Relaxed structures from a DFT study of S on O's site next to a vacancy of Si in SiO2 (P3221)

They can include metastable forms, forms that only their symmetry keeps from distorting, and reference structures, such as a clean host or a free molecule. Many lattices were held, and may come from another functional. Learned potentials proposed many of the starting structures, and made any amorphous part.

A supercell with the defect (95 O, 1 S and 47 Si atoms, charge -1, net moment 1 μB), relaxed in HSE06:
143
Lattice="-12.2981 4.2602 0 -2.4596 -12.7805 0 7.3788 4.2602 10.8321" pbc="T T T"
O -2.471 -9.278 0.023
Si -8.666 -6.308 0.034
Si -6.056 -1.981 0
O -4.657 -10.303 0.396
O -9.436 -1.767 0.613
O -4.603 -1.688 0.613
O -7.057 2.529 0.597
O -2.217 -6.08 0.693
O -7.269 -6.202 0.814
O -12.012 2.466 0.758
S -13.702 -7.374 0.935
O -9.849 -6.685 1.046
O -2.18 -2.611 1.023
O -4.711 -6.774 1.1
O -12.506 -6.272 1.062
O -11.955 -2.275 1.102
O -9.498 1.8 1.105
Si -3.256 -10.376 1.207
O -7.017 -2.519 1.188
O -4.627 1.748 1.156
Si -3.536 -2.127 1.745
Si -1.091 -6.372 1.803
Si -8.485 -2.277 1.807
Si -10.908 1.993 1.842
Si -6.08 2.032 1.779
Si -6.098 -6.542 1.866
Si -11.151 -6.562 1.957
O -1.387 0.998 2.221
O -9.054 -3.641 2.449
O -3.246 -9.405 2.508
O -4.118 -3.391 2.549
O -11.343 0.589 2.493
O -6.638 0.684 2.462
O -1.31 -7.708 2.646
O -11.31 -7.95 2.749
O -6.45 -7.891 2.676
O -3.24 -0.875 2.695
O -5.956 -5.291 2.871
O -1.113 -5.165 2.871
O -5.995 3.185 2.902
O -10.996 -5.323 2.973
O -8.441 -1.153 2.96
O 1.545 -1.231 3.071
Si -2.307 0.299 3.333
Si -2.441 -8.461 3.494
Si -10.01 -4.223 3.616
Si -5.036 -4.187 3.596
Si -0.101 -4.164 3.611
Si -7.528 -0.003 3.616
Si -7.529 -8.541 3.685
Si -9.856 4.142 3.809
O -3.479 -7.408 4.146
O -3.374 1.252 4.137
O -8.473 -7.361 4.243
O -0.961 -2.944 4.196
O -6.023 -3.164 4.343
O -10.889 -3.052 4.273
O -8.482 1.072 4.333
O 1.454 0.998 4.405
O -1.458 -0.413 4.545
O -1.691 -9.255 4.68
O -4.066 -4.894 4.67
O -6.567 -0.634 4.737
O -9.101 -4.884 4.769
O 0.706 -4.866 4.818
O -4.346 3.523 4.931
O -8.943 3.519 4.991
Si -3.591 -6.293 5.303
Si -1.116 -1.786 5.31
Si -8.552 -6.252 5.411
Si -3.681 2.142 5.447
Si 1.296 2.219 5.439
Si 1.285 -6.223 5.457
Si -6.111 -2 5.453
Si -8.553 2.07 5.601
O -2.151 -6.085 5.987
O -7.101 -5.97 6.041
O -9.584 -1.69 6.136
O -4.689 -1.697 6.115
O 0.271 -1.594 6.114
O 2.732 2.519 6.114
O -2.274 2.498 6.155
O -4.638 -6.793 6.415
O -2.21 -2.285 6.39
O -7.168 2.071 6.406
O -7.097 5.984 6.55
O 0.284 -6.768 6.601
O 2.599 -2.66 6.617
O -7.152 -2.47 6.579
O -4.662 1.462 6.567
O 0.252 1.809 6.589
Si -6.041 -6.497 7.146
Si -1.197 -6.557 7.193
Si -3.608 -2.209 7.192
Si -1.197 2.02 7.246
Si 3.759 1.957 7.225
Si -8.569 -2.217 7.287
Si 1.193 -2.245 7.265
Si -6.005 1.699 7.473
O -4.11 4.883 7.74
O -1.69 -7.952 7.832
O -4.054 -3.628 7.804
O 3.19 -7.879 7.877
O 0.548 -3.591 7.856
O -1.637 0.613 7.885
O 3.229 0.57 7.852
O -5.883 -5.42 8.316
O -1.23 -5.428 8.343
O 3.817 -5.372 8.437
O -3.484 -1.15 8.403
O -6.375 0.435 8.434
O -5.817 3.009 8.41
O 3.881 3.028 8.414
O -1.124 3.126 8.417
O 1.372 -1.17 8.459
Si 2.313 -8.569 9.039
Si -0.308 -4.296 9.019
Si -5.066 -4.169 8.985
Si -2.565 -0.01 9.043
Si -4.937 4.239 8.954
Si -0.164 4.263 9.024
Si 2.311 -0.004 9.051
Si 4.678 -4.388 9.393
O -6.017 -3.044 9.57
O 3.782 -3.03 9.599
O -5.865 5.367 9.634
O -1.066 5.445 9.623
O 1.269 -7.517 9.667
O -1.228 -3.19 9.734
O -3.494 1.131 9.701
O 1.387 1.168 9.662
O 0.659 -4.973 10.106
O -4.108 -4.823 10.142
O -3.899 3.709 10.07
O -1.602 -0.623 10.186
O 3.24 -0.568 10.243
O 0.75 3.646 10.202
O 5.767 3.599 10.16
Si 1.241 -6.329 10.76
Si 3.721 -1.998 10.828
Si 6.279 2.209 10.803
Si -3.511 2.326 10.785
Si -1.136 6.581 10.768
